* trigonal AsGa6Sb5 in P3m1, trigonal: GGA-PBEsol formation energy per atom -0.1 eV atom⁻¹
* monoclinic Ga2O7Si2 in C2/m, monoclinic: r2SCAN+D3(BJ) formation energy per atom -2.6 eV atom⁻¹
* monoclinic Au6Cs2SSe3 in Cm, monoclinic: optB86b-vdW (remark: doubtful: it includes the strain energy of another functional's geometry) formation energy per atom -0.4 eV atom⁻¹
* Rb2CdThSe4 in P2/m: r2SCAN+D3(BJ)+SOC formation energy per atom -1.5 eV atom⁻¹
* tetragonal intermetallic LaPtAl3 in I4mm, tetragonal: GGA-PBEsol formation energy per atom -0.8 eV atom⁻¹
* cubic intermetallic TiMo2Cu in F-43m, cubic: MACE-MPA-0 (machine-learned potential) formation energy per atom 0.1 eV atom⁻¹
* NbCo2B2 in I4/mmm: HSE (remark: doubtful: it includes the strain energy of another functional's geometry) formation energy per atom -0.3 eV atom⁻¹
* CdGeP2 chalcopyrite: r2SCAN-L formation energy per atom -0.1 eV atom⁻¹ [observed: formation enthalpy -97.2 kJ/mol]
* tetragonal ordered GaP0.2Sb0.8 in I-4, tetragonal: PET-OMat-S+D3(BJ) (machine-learned potential) formation energy per atom -0.1 eV atom⁻¹
* monoclinic S2Sc4SeSi in P2/m, monoclinic: GGA-PBEsol formation energy per atom -1.6 eV atom⁻¹
* Sr2TiZrO6 in C2/m: SOGGA formation energy per atom -3.3 eV atom⁻¹
* tetragonal intermetallic Hf2MoPd in P4/mmm, tetragonal: r²SCAN formation energy per atom -0.5 eV atom⁻¹
* cubic intermetallic Hf2RuRh in Fm-3m, cubic: LDA formation energy per atom -0.8 eV atom⁻¹
* hexagonal AlCa2SiZn2 in P-6m2, hexagonal: SG4 formation energy per atom -0.3 eV atom⁻¹
* tetragonal Mg2CdZn2Se5 (magnesium cadmium zinc selenide) in I-4m2, tetragonal: PBEsol+D3(BJ) (remark: doubtful: it includes the strain energy of another functional's geometry) formation energy per atom -0.8 eV atom⁻¹
* GaAl4N5 in I-4: PBEsol+D3(BJ) (remark: doubtful: it includes the strain energy of another functional's geometry) formation energy per atom -1.4 eV atom⁻¹
* tetragonal GeO4Ti in I-4m2, tetragonal: LDA formation energy per atom -2.7 eV atom⁻¹
* Cs2AuH in R-3m: HSE formation energy per atom -0.2 eV atom⁻¹
* hexagonal intermetallic CrSn2 in P6_222, hexagonal: r2SCAN+rVV10 (remark: not the ground state; doubtful: it includes the strain energy of another functional's geometry) formation energy per atom 0.3 eV atom⁻¹
* cubic intermetallic Ir2CuAl in Fm-3m, cubic: OFR2 formation energy per atom -0.4 eV atom⁻¹
* monoclinic Pb3SSeTe2Zn in Pm, monoclinic: PET-OMAD-S (machine-learned potential) formation energy per atom -0.4 eV atom⁻¹
* monoclinic ordered LaI0.5Br2.5 in Cm, monoclinic: r2SCAN+D3(BJ) formation energy per atom -2.4 eV atom⁻¹
* triclinic Ga2MgSSeTe2 in P1, triclinic: r²SCAN formation energy per atom -0.8 eV atom⁻¹
* cubic CaAl2O4 (calcium aluminum oxide) in Fd-3m, cubic: GGA-PBEsol formation energy per atom -3.0 eV atom⁻¹ [observed: CaAl2O4 (P21/c): formation enthalpy -2327 kJ/mol (298 K)]
* BaSrF2 in R-3m: r²SCAN formation energy per atom -3.1 eV atom⁻¹
* tetragonal intermetallic MoNi2Al in P4/mmm, tetragonal: HSE formation energy per atom -0.3 eV atom⁻¹
* Zr2CN in P3m1: HSE formation energy per atom -1.5 eV atom⁻¹
* kesterite-type Cu2GeNiS4: r2SCAN+rVV10 formation energy per atom -0.5 eV atom⁻¹
* triclinic HfS2Se2Te in P-1, triclinic: rVV10 formation energy per atom -0.7 eV atom⁻¹
* monoclinic Ca3Hg2P4 (calcium mercury phosphide) in C2/m, monoclinic: r2SCAN+D3(BJ)-ATM formation energy per atom -0.8 eV atom⁻¹
* orthorhombic KNaCuAs (potassium sodium copper arsenide) in Ama2, orthorhombic: PET-OMat-S (machine-learned potential) formation energy per atom -0.3 eV atom⁻¹
* Na2CdF6 in Fm-3m: r²SCAN formation energy per atom -1.9 eV atom⁻¹